Computed values

[RPBE] SiH3 on clean W(110), undissociated, 0.88 molecules/nm² (remark: partly dissociated, with a bond stretched by over 18%): shortest bond from adsorbate Si to surface W = 2.52 Å